formula	space group	system	functional	remark	result	experiment
WPdNi2Ge2	P4mm	neutral Ge-on-Pd antisite, 24-atom cell, from the pure elements	HSE06 hybrid DFT	doubtful: it includes the strain energy of another functional's geometry	formation energy 1.45 eV	-
Al₂PtSr	No. 166	neutral vacancy on the Sr sublattice (VSr), pure-element reservoirs, 32-atom supercell	r2SCAN meta-GGA	-	formation energy 1.93 eV	-
Ga₅InSSe₅	No. 8	2D sheet, 1-layer	DFT-LDA	doubtful	electron affinity 4.09 eV	-
CN₄Nb₄Ta	No. 107	neutral vacancy on the N sublattice (VN) (site 4 of 4), pure-element reservoirs, 50-atom supercell	HSE06 hybrid DFT	doubtful: it includes the strain energy of another functional's geometry	formation energy 0.80 eV	-
CrF₆Rb (112̄0)	No. 148	thickness t = 11.3 Å	DFT (PBEsol)	-	surface energy 0.08 J/m²	-
BaBiCuTe₃	No. 2	-	DSH	-	calculated widest gap near the Fermi level 1.428 eV; calculated gap between filled and empty levels 1.428 eV	-
Mg₃MnO₄ (100)	No. 139	thickness t = 8.5 Å	HSE06 hybrid DFT	not the ground state	surface energy 0.84 J/m²	-
GaS₄Se₄Ta₄	No. 216	-	HSE06 hybrid DFT	-	calculated band gap 0.00 eV	-
hexagonal BaTiO3	P63/mmc	-	SevenNet-l3i5 (machine-learned potential)	-	formation energy -3.09 eV per atom	BaTiO3 (P4mm): formation enthalpy -1653 kJ/mol (298 K)
Hf3ZrFe4Cu2	P1	-	PET-OMat-S (machine-learned potential)	-	shear modulus (Hill average) 44.19 GPa; Young's modulus (Hill average) 120.4 GPa; highest zone-centre vibration of the computed cell 277.8 cm⁻¹; energy of mixing from Zr2Fe2Cu and Hf2Fe2Cu in the C2/c structure 1.163 meV/atom; Poisson's ratio (Hill average) 0.362; longitudinal speed of sound in a polycrystal 4.409 km/s	-
Pd7CuAs2	I4/mmm	(100) surface, 5.9 Å film	HSEsol	doubtful: it includes the strain energy of another functional's geometry	surface energy 1.27 J/m²	-
Cu₃GaTi₂	No. 10	-	vdW-DF-C09	-	density of states within about 0.4 eV of the Fermi level 0.987 states/eV per atom; spin polarisation near the Fermi level 5.43 %; largest spin moment on one atom 0.604 μB	-